HSE06 gives trigonal CoLaO6Po in P312, no. 149 (remark: without LO-TO splitting) a highest zone-center phonon of 679 cm⁻¹.

PET-OMat-S (machine-learned potential) predicts that orthorhombic InN2Sc in Pmmn, no. 59 (remark: without LO-TO splitting) has a highest zone-center phonon of 545 cm⁻¹.

HSE06 predicts that D022 VAl3 in I4/mmm (remark: without LO-TO splitting) has a highest zone-center phonon of 400 cm⁻¹.

PBEsol gives InGa3AsSb3 in P3m1 (on the lattice of InGa3PSb3) (remark: without LO-TO splitting) a highest zone-center phonon of 249 cm⁻¹.

r2SCAN gives monoclinic BrCa3ClS2 in Cm, no. 8 (remark: without LO-TO splitting) a highest zone-center phonon of 285 cm⁻¹.

MACE-MPA-0 (machine-learned potential) gives Mg3Cd3Se5Te in P3m1 (-0.8% uniaxial strain along [0001]) (remark: without LO-TO splitting) a highest zone-center phonon of 286 cm⁻¹.

rVV10 gives hexagonal BrHIY in P63mc, no. 186 (remark: without LO-TO splitting) a highest zone-center phonon of 980 cm⁻¹.

PBEsol predicts that tetragonal CaHg3La2 in P4/mmm, no. 123 (remark: without LO-TO splitting) has a highest zone-center phonon of 156 cm⁻¹.

r2SCAN gives monoclinic BrCl3Se2Sr4 in Cm, no. 8 (remark: without LO-TO splitting) a highest zone-center phonon of 196 cm⁻¹.

Stillinger-Weber (force field) predicts that tetragonal CdHgTe4Zn2 in P-42m, no. 111 (remark: without LO-TO splitting) has a highest zone-center phonon of 261 cm⁻¹.

r2SCAN predicts that rhombohedral Ag2As3CuSr3 in R32, no. 155 (-3% biaxial strain in the (10-10) plane, other dimensions held) (remark: without LO-TO splitting) has a highest zone-center phonon of 241 cm⁻¹.

PET-OMat-S (machine-learned potential) gives monoclinic AlGa3PSb3 in Cm, no. 8 (-2% biaxial strain in the (010) plane) (remark: without LO-TO splitting) a highest zone-center phonon of 395 cm⁻¹.